* wolframite-type NiMoO4, substitutional Re impurity at the Mo site (Re(Mo)), 1/4 substitution: r2SCAN meta-GGA (remark: not the ground state) lattice parameter a 4.568 angstrom, b-axis length 5.653 angstrom, lattice constant c 4.865 angstrom, average distance from the impurity site to the 6 nearest atoms 1.915 angstrom, volume change per atom -0.158 %
* ordered In0.2Ga0.8N (space group Cm): r2SCAN meta-GGA lattice parameter a 10.78 angstrom, b-axis length 3.240 angstrom, lattice constant c 7.972 angstrom
* LiNbO3-type MgTiO3 (space group R3c), Mn substituting for Ti, 25% Mn: HSE06 hybrid DFT lattice parameter a 5.033 angstrom, lattice constant c 13.56 angstrom, average distance from the impurity site to the 3 nearest atoms 1.830 angstrom, volume change per atom -2.034 %
* Hf3Ti7Ga3Sb3 (space group P-62m), Ge substituting for Sb, 1 in 6: r2SCAN meta-GGA lattice parameter a 7.923 angstrom, lattice constant c 5.341 angstrom, average distance from the impurity site to the 11 nearest atoms 2.820 angstrom, volume change per atom -1.176 %